[r2SCAN+rVV10] vacancy on a Se site near the interface of amorphous Al2O3 on monolayer WSe2, z = 1.6 Å into the WSe2 monolayer, with z = 0 at interface 1 (remark: one site in one model; includes a wider rearrangement of the stack; the same calculation in HSE06 missed its lab check): transition level above valence band of monolayer WSe2 (0/-1) = 1.07 eV
[TASK] vacancy on a W site near the interface of amorphous HfO2 on monolayer WSe2, 3.2 Å into the 2D WSe2 monolayer from interface 1, 6 Se nearest neighbours (remark: one site in one model; one charge is only metastable; the defect moves or rebonds away from this site; not converged with the cell's size; the same calculation in HSE06 missed its lab check): transition level above valence band of monolayer WSe2 (+3/+2) = -0.15 eV